First-principles data

compound, case, functional, remark, potential energy referenced to the undisturbed surface and a distant projectile [eV]
H-terminated Si(100)-(2×1) (one H per dimer atom), "one impact of a neutral 15 eV Ar atom, incident along the normal, on a line that passes 1.92 Å from Si 1.2 Å below the top and 0.14 Å from Si 2.5 Å below the top, slab at 0 K, at the moment of the greatest force on the projectile", PBEsol on r2SCAN geometries, "not checked against measurements; one trajectory, not a mean", 8.41
"fluorinated m-HfO2(-111) holding 18.3 F/nm², after 4.6/nm² exchanges of O for 2 F", "one impact of a neutral 50 eV Ar atom, incident along the normal, on a line that passes 0.85 Å from F 2.1 Å below the top and 1.61 Å from Hf 2.9 Å below the top, slab at 0 K, at the moment of the greatest force on the projectile", PBEsol on r2SCAN geometries, "not checked against measurements; one trajectory, not a mean", 11.77